First-principles data

HSE06 on r2SCAN geometries gives the nearest metal to an H on metal at interstitial H (charge -1) in amorphous In-Ga-Zn oxide (In:Ga:Zn = 2:1:1) (remark: such values missed their lab check; a learned potential made the glass; some sites include a lasting rearrangement of the glass; most sites probably have a lower form) a mean absolute ⁷¹Ga NQCC (C_Q) across 8 sites where that atom is Ga of 17.9 MHz and a minimum absolute ⁷¹Ga quadrupolar coupling constant C_Q among 8 sites where that atom is Ga of 2.9 MHz.